First-principles data

According to one-shot HSE06 on r²SCAN+rVV10 orbitals and geometries, a substrate-free ZrO2 film 6 cation layers thick, cut parallel to the (001) plane of the monoclinic P21/c crystal (2 × 1 lateral supercell, no passivation, Nd_Zr ×2 and V_O ×1 per 54 Å² cell, dopants in the mid-slab layers) (remark: not checked against measurements; the doped film is only metastable; includes a rearrangement of a face) has a neodymium dissolution energy (hexagonal Nd2O3 in, monoclinic ZrO2 out) of 0.349 eV per Nd.